Simulation summary

formula	case	functional	Δr$_{max}$ of the slab atoms as the ejected GeCl comes clear [Å]
Cl/Ge(100) at a coverage of 6.3 nm⁻² (substrate initially bare with p(2×2) buckled dimers)	recoil ejection of GeCl from the surface, T = 0 K, supercell area 1.28 nm², one trajectory following a 6.591 eV outward normal recoil of the whole GeCl species, with its Ge atom 2.03 Å deeper than the topmost atom and 3 Ge–Ge bonds to the surface	r2SCAN molecular dynamics	1.20